Calculated properties

Ti3MoSi3Ge [Pmm2], +0.8% biaxial strain in the (100) plane
functional: r2SCAN meta-GGA
first-shell Mo bond distance (max.): 2.939 Å
out-of-plane strain normal to (100): -0.722 %

WMo2N3 [#36], biaxially strained by +1.5% in the (001) plane
functional: r2SCAN meta-GGA
first-shell Mo bond distance (max.): 2.214 Å
out-of-plane strain normal to (001): -0.897 %